Relaxed structures from a DFT study of interstitial Be at the Sb core of the 90° Shockley partial in GaSb (F-43m)

They can include metastable forms and reference structures, such as a clean host or a free molecule. Learned potentials proposed many of the starting structures, and made any amorphous part.

The host after the guest has left (288 Ga and 288 Sb atoms), relaxed in r2SCAN:
576
Lattice="21.2393 -21.3152 0.0118 23.7565 21.3152 -0.032 0 0 17.3492" pbc="T T T"
Sb 22.111 -18.213 0.027
Ga 24.588 -17.314 0.021
Sb 16.948 -14.663 0.013
Sb 24.476 -14.657 0.011
Ga 19.458 -13.768 0.014
Ga 26.944 -13.725 0
Sb 11.875 -11.121 0.018
Sb 19.431 -11.102 0.009
Ga 21.94 -10.218 0.002
Sb 21.978 -7.557 0.001
Ga 16.979 -6.658 -0.002
Ga 9.311 -6.629 0.019
Sb 31.919 -4.107 -0.012
Sb 9.221 -3.96 0.024
Sb 24.602 -4.006 -0.008
Ga 34.401 -3.296 -0.007
Ga 4.156 -3.109 0.027
Ga 19.658 -3.119 -0.005
Sb 20.013 -0.47 -0.005
Sb 27.416 -0.458 -0.006
Sb 41.27 -0.466 0.035
Sb 30.409 3.034 0.002
Sb 38.297 3.037 0.003
Sb 22.86 3.096 -0.01
Sb 15.523 3.226 -0.005
Ga 33.012 3.863 0.032
Ga 18.003 4.044 -0.007
Ga 25.387 3.997 -0.007
Ga 40.801 3.986 -0.014
Sb 33.081 6.569 0.026
Sb 18.075 6.678 -0.006
Sb 25.508 6.659 -0.009
Ga 28.03 7.541 -0.003
Ga 35.611 7.489 -0.003
Ga 20.559 7.558 -0.012
Sb 20.581 10.207 -0.006
Sb 28.069 10.207 -0.004
Ga 15.614 11.036 0.006
Ga 23.069 11.101 -0.01
Ga 30.588 11.088 0.007
Sb 15.583 13.669 0.03
Sb 23.029 13.759 -0.006
Sb 30.562 13.762 -0.003
Ga 18.042 14.602 0.017
Ga 25.523 14.648 -0.008
Sb 25.415 17.308 -0.006
Ga 20.384 18.195 0.011
Sb 39.179 -4.067 0.06
Sb 3.785 -0.45 0.111
Ga 1.248 0.446 0.055
Ga 8.601 0.429 0.085
Ga 29.956 0.376 0.052
Ga 38.701 0.378 0.073
Ga 14.952 0.666 0.333
Ga 12.662 0.657 1.34
Sb 13.232 -3.869 2.007
Sb 31.42 -0.542 2.022
Sb 11.875 3.148 2.025
Sb 30.628 -11.094 2.133
Ga 33.131 -10.275 2.144
Sb 33.113 -7.65 2.138
Ga 28.208 -6.678 2.144
Ga 13.175 -6.562 2.097
Sb 28.306 -4.031 2.137
Ga 15.86 -3.055 2.142
Ga 30.775 -3.093 2.138
Ga 7.031 4.056 2.126
Ga 14.29 4.139 2.127
Ga 9.418 7.592 2.095
Sb 18.363 -18.2 2.189
Ga 20.854 -17.302 2.19
Sb 20.737 -14.647 2.181
Sb 28.185 -14.619 2.152
Ga 15.678 -13.773 2.188
Ga 23.23 -13.762 2.175
Sb 15.662 -11.092 2.173
Sb 23.192 -11.105 2.169
Ga 10.625 -10.179 2.192
Ga 18.18 -10.203 2.181
Ga 25.681 -10.208 2.166
Sb 25.712 -7.557 2.159
Sb 10.639 -7.477 2.182
Sb 18.216 -7.532 2.185
Ga 35.579 -6.753 2.202
Ga 20.742 -6.661 2.174
Sb 35.524 -4.116 2.233
Sb 5.462 -3.971 2.204
Sb 20.868 -3.998 2.181
Ga 23.395 -3.1 2.165
Ga 37.942 -3.136 2.224
Ga 7.971 -3.027 2.235
Sb 16.411 -0.436 2.241
Sb 23.683 -0.446 2.178
Ga 18.907 0.434 2.198
Ga 26.21 0.457 2.152
Ga 42.529 0.467 2.158
Sb 34.456 2.994 2.176
Sb 4.592 3.101 2.18
Sb 19.155 3.091 2.164
Sb 26.627 3.101 2.16
Ga 37 3.93 2.176
Ga 21.651 3.99 2.162
Ga 29.2 3.975 2.168
Sb 21.77 6.649 2.159
Sb 29.29 6.646 2.166
Sb 36.922 6.613 2.165
Sb 14.351 6.752 2.159
Ga 16.852 7.549 2.162
Ga 31.84 7.491 2.195
Ga 24.27 7.552 2.159
Sb 16.859 10.181 2.169
Sb 24.312 10.215 2.162
Sb 31.871 10.19 2.175
Ga 19.337 11.077 2.164
Ga 26.817 11.109 2.163
Sb 19.298 13.723 2.171
Sb 26.794 13.775 2.165
Ga 21.77 14.635 2.162
Ga 29.304 14.676 2.169
Sb 21.658 17.29 2.161
Ga 24.129 18.19 2.159
Sb 23.791 20.851 2.17
Sb 37.531 -0.496 2.316
Ga 34.859 0.338 2.324
Ga 5.087 0.457 2.263
Sb 7.676 -0.362 2.421
Sb 12.669 -0.383 3.873
Ga 30.038 0.349 4.092
Ga 12.078 -2.982 4.228
Ga 10.674 4.103 4.226
Sb 24.472 -14.656 4.346
Ga 26.953 -13.767 4.336
Sb 19.451 -11.093 4.345
Sb 26.905 -11.12 4.33
Ga 14.394 -10.169 4.334
Ga 21.956 -10.212 4.34
Ga 29.389 -10.248 4.31
Sb 21.996 -7.553 4.335
Sb 29.388 -7.616 4.313
Sb 14.412 -7.473 4.306
Ga 31.887 -6.828 4.31
Ga 24.498 -6.654 4.327
Sb 31.875 -4.218 4.273
Sb 39.217 -4.057 4.348
Sb 24.627 -3.998 4.323
Ga 19.622 -3.096 4.348
Ga 27.134 -3.101 4.3
Sb 27.481 -0.458 4.267
Sb 41.402 -0.455 4.346
Ga 38.912 0.474 4.315
Sb 30.483 3.005 4.3
Sb 15.438 3.097 4.274
Sb 22.867 3.099 4.333
Sb 38.362 3.099 4.346
Sb 8.201 3.225 4.329
Ga 17.927 3.97 4.324
Ga 25.393 4.004 4.321
Ga 40.856 4.019 4.335
Sb 18.043 6.624 4.326
Sb 10.654 6.735 4.25
Sb 25.518 6.67 4.326
Ga 20.531 7.524 4.325
Ga 35.633 7.496 4.337
Ga 13.131 7.599 4.327
Ga 28.041 7.562 4.324
Sb 13.12 10.224 4.324
Sb 20.568 10.178 4.327
Sb 28.092 10.236 4.328
Ga 15.62 11.053 4.33
Ga 23.054 11.088 4.328
Ga 30.617 11.138 4.33
Sb 15.596 13.685 4.337
Sb 23.019 13.748 4.33
Sb 30.625 13.829 4.33
Ga 18.058 14.609 4.334
Ga 25.51 14.641 4.33
Sb 25.393 17.3 4.331
Ga 20.423 18.193 4.334
Sb 22.111 -18.204 4.363
Ga 24.592 -17.308 4.359
Sb 16.984 -14.638 4.355
Ga 19.487 -13.754 4.354
Sb 11.883 -11.116 4.357
Ga 16.958 -6.616 4.353
Ga 9.393 -6.509 4.359
Sb 17.049 -3.942 4.363
Sb 9.416 -3.795 4.364
Ga 34.301 -3.294 4.436
Ga 4.124 -3.116 4.36
Sb 3.759 -0.456 4.366
Sb 19.973 -0.446 4.432
Ga 15.154 0.424 4.391
Ga 22.514 0.448 4.38
Ga 1.245 0.457 4.355
Ga 33.127 3.784 4.37
Sb 33.119 6.52 4.352
Ga 8.787 0.658 4.69
Sb 33.954 -0.682 4.792
Ga 11.07 0.644 5.696
Sb 31.284 -0.623 6.212
Ga 30.804 -3.215 6.438
Sb 11.823 3.135 6.374
Ga 29.216 3.964 6.443
Ga 9.426 7.577 6.439
Sb 18.368 -18.202 6.548
Ga 20.86 -17.306 6.542
Sb 20.741 -14.647 6.529
Sb 28.182 -14.611 6.522
Ga 15.7 -13.753 6.52
Ga 23.235 -13.764 6.521
Sb 15.674 -11.079 6.501
Sb 23.195 -11.104 6.512
Sb 30.632 -11.1 6.477
Ga 10.625 -10.179 6.522
Ga 18.193 -10.202 6.512
Ga 25.685 -10.208 6.497
Ga 33.122 -10.243 6.505
Sb 25.714 -7.555 6.497
Sb 33.118 -7.617 6.503
Sb 10.636 -7.48 6.526
Sb 18.233 -7.537 6.504
Ga 35.612 -6.797 6.527
Ga 20.758 -6.661 6.503
Ga 28.211 -6.682 6.484
Ga 13.17 -6.563 6.495
Sb 35.584 -4.172 6.549
Sb 5.432 -3.998 6.519
Sb 20.892 -4.001 6.498
Sb 28.301 -4.033 6.477
Sb 13.218 -3.868 6.483
Ga 37.987 -3.156 6.502
Ga 7.932 -3.051 6.514
Ga 23.422 -3.101 6.493
Sb 23.795 -0.455 6.499
Sb 37.806 -0.484 6.475
Ga 26.33 0.456 6.457
Ga 42.575 0.467 6.525
Sb 4.583 3.116 6.522
Sb 19.125 3.081 6.499
Sb 26.647 3.108 6.477
Ga 14.308 4.004 6.46
Ga 21.633 3.982 6.491
Ga 37.047 3.966 6.53
Ga 7.036 4.067 6.525
Sb 21.76 6.644 6.495
Sb 29.298 6.64 6.479
Sb 36.951 6.64 6.507
Sb 14.33 6.655 6.478
Ga 16.822 7.518 6.487
Ga 24.262 7.545 6.489
Ga 31.841 7.503 6.487
Sb 16.848 10.159 6.491
Sb 24.305 10.208 6.495
Sb 31.869 10.198 6.491
Ga 19.331 11.059 6.491
Ga 26.81 11.099 6.492
Sb 19.303 13.707 6.489
Sb 26.781 13.763 6.497
Ga 21.774 14.634 6.501
Ga 29.287 14.655 6.49
Sb 21.668 17.292 6.504
Ga 24.14 18.199 6.508
Sb 23.857 20.868 6.527
Ga 15.812 -3.016 6.554
Sb 7.336 -0.433 6.62
Ga 18.666 0.44 6.586
Ga 4.854 0.453 6.576
Sb 34.542 2.999 6.575
Sb 16.067 -0.355 6.739
Ga 35.322 0.412 6.756
Sb 11.063 -0.416 8.209
Ga 30.206 0.425 8.534
Ga 29.412 -10.201 8.646
Sb 14.447 -7.521 8.642
Sb 39.22 -4.104 8.649
Ga 27.153 -3.091 8.65
Ga 11.721 -3.012 8.557
Sb 27.591 -0.453 8.59
Ga 22.552 0.447 8.641
Sb 30.485 3.08 8.611
Ga 25.391 3.998 8.639
Ga 10.687 4.084 8.559
Sb 10.644 6.714 8.607
Ga 28.033 7.536 8.644
Ga 13.13 7.56 8.643
Sb 13.121 10.19 8.649
Sb 22.113 -18.208 8.718
Ga 24.59 -17.309 8.705
Sb 24.481 -14.65 8.691
Sb 16.966 -14.65 8.699
Ga 19.473 -13.757 8.697
Ga 26.949 -13.715 8.679
Sb 11.884 -11.107 8.695
Sb 19.442 -11.092 8.688
Sb 26.919 -11.072 8.671
Ga 14.404 -10.202 8.673
Ga 21.951 -10.208 8.68
Sb 29.434 -7.556 8.654
Sb 21.992 -7.545 8.678
Ga 16.984 -6.652 8.676
Ga 24.502 -6.652 8.669
Ga 31.928 -6.693 8.669
Ga 9.31 -6.627 8.694
Sb 9.217 -3.958 8.7
Sb 17.111 -3.988 8.668
Sb 24.635 -3.991 8.665
Sb 31.981 -4.045 8.657
Ga 4.155 -3.109 8.709
Ga 19.664 -3.113 8.67
Sb 20.028 -0.465 8.666
Sb 41.4 -0.472 8.695
Ga 38.903 0.409 8.68
Sb 38.339 3.043 8.706
Sb 8.264 3.109 8.664
Sb 22.864 3.099 8.655
Sb 15.52 3.225 8.669
Ga 33.087 3.896 8.673
Ga 17.998 4.048 8.664
Ga 40.832 4.001 8.694
Sb 33.103 6.593 8.657
Sb 18.072 6.681 8.66
Sb 25.508 6.66 8.655
Ga 35.632 7.509 8.669
Ga 20.556 7.561 8.663
Sb 20.58 10.209 8.667
Sb 28.069 10.205 8.659
Ga 15.621 11.019 8.662
Ga 23.068 11.103 8.666
Ga 30.586 11.092 8.657
Sb 15.603 13.646 8.675
Sb 23.029 13.76 8.672
Sb 30.56 13.765 8.662
Ga 18.065 14.571 8.654
Ga 25.523 14.651 8.672
Sb 25.414 17.31 8.678
Ga 20.415 18.177 8.674
Ga 34.494 -3.293 8.776
Sb 3.79 -0.449 8.804
Ga 8.595 0.429 8.764
Ga 1.257 0.451 8.767
Ga 14.946 0.666 9.01
Sb 35.026 -0.706 9.156
Ga 12.658 0.656 10.015
Sb 13.233 -3.867 10.681
Sb 37.556 -0.688 10.687
Sb 11.874 3.147 10.699
Sb 28.185 -14.619 10.829
Sb 23.196 -11.102 10.847
Sb 30.623 -11.094 10.813
Ga 33.119 -10.271 10.828
Ga 25.688 -10.198 10.843
Sb 33.106 -7.643 10.832
Sb 25.726 -7.544 10.837
Ga 20.742 -6.663 10.848
Ga 28.223 -6.657 10.824
Ga 13.176 -6.559 10.773
Sb 28.333 -4.001 10.824
Ga 38 -3.295 10.831
Ga 15.861 -3.052 10.815
Ga 23.408 -3.097 10.831
Ga 30.836 -3.128 10.837
Sb 31.175 -0.48 10.821
Sb 23.743 -0.446 10.818
Ga 26.301 0.453 10.76
Sb 19.158 3.097 10.834
Sb 26.631 3.105 10.803
Ga 21.656 3.994 10.831
Ga 29.192 3.972 10.791
Ga 7.032 4.056 10.804
Ga 14.29 4.136 10.801
Sb 36.878 6.547 10.838
Sb 29.291 6.647 10.81
Sb 14.353 6.747 10.832
Sb 21.771 6.654 10.833
Ga 16.855 7.541 10.832
Ga 31.829 7.526 10.821
Ga 9.415 7.591 10.773
Ga 24.274 7.55 10.829
Sb 16.863 10.17 10.833
Sb 24.311 10.213 10.836
Sb 31.864 10.213 10.826
Ga 19.337 11.079 10.837
Ga 26.819 11.101 10.833
Sb 19.294 13.725 10.841
Sb 26.792 13.769 10.842
Ga 21.767 14.632 10.842
Ga 29.302 14.668 10.843
Sb 21.65 17.286 10.849
Ga 24.121 18.188 10.844
Sb 18.359 -18.215 10.893
Ga 20.85 -17.307 10.885
Sb 20.734 -14.651 10.866
Ga 15.642 -13.813 10.865
Ga 23.229 -13.76 10.856
Sb 15.647 -11.12 10.852
Ga 10.626 -10.174 10.865
Ga 18.168 -10.218 10.858
Sb 10.639 -7.473 10.857
Sb 18.214 -7.542 10.861
Ga 35.609 -6.882 10.876
Sb 35.589 -4.278 10.937
Sb 5.459 -3.977 10.883
Sb 20.877 -3.998 10.852
Ga 7.968 -3.03 10.913
Sb 16.416 -0.434 10.91
Ga 18.911 0.439 10.864
Ga 42.491 0.446 10.902
Sb 34.26 3.013 10.899
Sb 4.594 3.1 10.86
Ga 36.901 3.829 10.853
Sb 23.768 20.848 10.876
Ga 5.086 0.455 10.954
Sb 7.674 -0.364 11.102
Ga 33.67 0.402 11.1
Sb 12.674 -0.383 12.546
Ga 12.079 -2.982 12.902
Ga 29.924 0.468 12.945
Sb 15.443 3.097 12.946
Ga 10.675 4.098 12.9
Sb 10.653 6.727 12.924
Sb 22.12 -18.21 13.046
Ga 24.597 -17.305 13.037
Sb 16.933 -14.696 13.032
Sb 24.477 -14.652 13.022
Ga 19.446 -13.788 13.031
Ga 26.957 -13.755 13.012
Sb 11.879 -11.123 13.03
Sb 19.431 -11.121 13.02
Sb 26.916 -11.103 13.006
Ga 14.386 -10.176 13.009
Ga 21.94 -10.227 13.014
Ga 29.4 -10.215 12.987
Sb 21.988 -7.564 13.009
Sb 29.415 -7.573 12.994
Sb 14.411 -7.478 12.98
Ga 24.492 -6.657 13.002
Ga 31.909 -6.732 12.999
Ga 16.955 -6.62 13.026
Ga 9.393 -6.511 13.034
Sb 31.958 -4.094 13.005
Sb 39.209 -4.078 13.041
Sb 24.623 -3.999 12.997
Sb 17.05 -3.944 13.034
Sb 9.417 -3.797 13.039
Ga 4.116 -3.124 13.04
Ga 19.624 -3.095 13.015
Ga 27.133 -3.099 12.99
Sb 41.191 -0.479 13.02
Sb 27.419 -0.445 12.968
Ga 22.54 0.445 13.022
Sb 38.243 3.002 13.026
Sb 22.875 3.098 12.997
Sb 30.396 3.098 12.992
Sb 8.204 3.219 13.004
Ga 40.77 3.948 13.017
Ga 17.932 3.974 12.998
Ga 25.404 3.995 12.988
Ga 32.979 3.971 13.033
Sb 18.044 6.629 13.003
Sb 33.061 6.64 13.016
Sb 25.524 6.662 12.994
Ga 20.532 7.53 13.002
Ga 28.05 7.546 12.993
Ga 35.613 7.487 13.007
Ga 13.13 7.588 12.999
Sb 13.12 10.209 12.995
Sb 20.562 10.188 13.008
Sb 28.094 10.224 12.998
Ga 15.632 10.999 13.011
Ga 23.053 11.087 13.006
Ga 30.617 11.13 13.004
Sb 15.614 13.615 13.025
Sb 23.011 13.746 13.013
Sb 30.626 13.822 13.004
Ga 18.053 14.594 13.016
Ga 25.505 14.634 13.008
Sb 25.383 17.294 13.014
Ga 20.405 18.2 13.017
Ga 34.424 -3.237 13.072
Sb 3.745 -0.463 13.052
Sb 19.99 -0.446 13.087
Ga 38.527 0.324 13.084
Ga 1.225 0.447 13.053
Ga 15.16 0.424 13.062
Sb 34.868 -0.647 13.189
Ga 8.794 0.654 13.365
Ga 11.077 0.643 14.371
Sb 11.827 3.134 15.048
Sb 30.622 -11.113 15.148
Sb 31.01 -0.48 15.142
Ga 33.499 0.378 15.139
Ga 14.312 4 15.133
Ga 9.421 7.567 15.11
Sb 18.347 -18.224 15.209
Ga 20.842 -17.318 15.206
Sb 20.728 -14.659 15.198
Sb 28.179 -14.617 15.194
Ga 15.627 -13.824 15.192
Ga 23.225 -13.769 15.191
Sb 15.64 -11.13 15.172
Sb 23.189 -11.109 15.184
Ga 33.109 -10.268 15.169
Ga 10.623 -10.182 15.197
Ga 18.163 -10.234 15.184
Ga 25.681 -10.206 15.17
Sb 18.216 -7.562 15.176
Sb 25.712 -7.552 15.171
Sb 33.099 -7.649 15.167
Sb 10.637 -7.482 15.199
Ga 35.598 -6.878 15.194
Ga 20.741 -6.676 15.175
Ga 28.207 -6.662 15.161
Ga 13.17 -6.563 15.168
Sb 35.565 -4.278 15.203
Sb 5.436 -4.007 15.194
Sb 20.875 -4.014 15.168
Sb 28.306 -4.01 15.165
Sb 13.221 -3.869 15.155
Ga 37.957 -3.247 15.224
Ga 7.934 -3.055 15.188
Ga 23.403 -3.111 15.166
Ga 30.806 -3.137 15.162
Ga 15.815 -3.015 15.226
Sb 23.75 -0.461 15.176
Ga 4.863 0.449 15.244
Ga 42.448 0.43 15.187
Ga 26.264 0.462 15.162
Sb 34.216 2.979 15.181
Sb 4.59 3.111 15.195
Sb 19.131 3.082 15.172
Sb 26.62 3.109 15.171
Ga 36.866 3.808 15.194
Ga 21.643 3.977 15.164
Ga 29.176 3.983 15.186
Ga 7.04 4.063 15.198
Sb 36.862 6.531 15.179
Sb 21.765 6.641 15.168
Sb 14.334 6.65 15.151
Sb 29.284 6.653 15.177
Ga 16.825 7.514 15.173
Ga 24.271 7.536 15.164
Ga 31.822 7.524 15.204
Sb 16.848 10.154 15.19
Sb 24.308 10.2 15.17
Sb 31.861 10.211 15.185
Ga 19.325 11.072 15.179
Ga 26.815 11.088 15.168
Sb 19.284 13.724 15.192
Sb 26.782 13.753 15.17
Ga 21.758 14.638 15.182
Ga 29.289 14.645 15.167
Sb 21.641 17.296 15.192
Ga 24.117 18.196 15.186
Sb 23.773 20.858 15.196
Sb 37.397 -0.661 15.343
Sb 7.342 -0.437 15.293
Ga 18.679 0.44 15.25
Sb 16.076 -0.354 15.408
Sb 11.069 -0.417 16.882
Ga 11.724 -3.013 17.23
Sb 34.745 -0.689 17.174
Ga 10.69 4.084 17.233
Sb 26.908 -11.085 17.343
Ga 14.395 -10.212 17.342
Ga 29.399 -10.221 17.316
Sb 29.41 -7.582 17.323
Sb 14.442 -7.529 17.313
Ga 24.484 -6.664 17.342
Ga 31.901 -6.737 17.327
Sb 17.106 -3.993 17.341
Ga 27.107 -3.105 17.334
Ga 22.529 0.446 17.328
Sb 8.267 3.108 17.337
Sb 10.645 6.713 17.279
Ga 13.133 7.556 17.314
Sb 13.122 10.184 17.314
